First-principles data

InTi3 (No. 221) by r2SCAN → theoretical band gap 0.0 eV
AlOBr (No. 59) by HSE06 → theoretical band gap 5.4 eV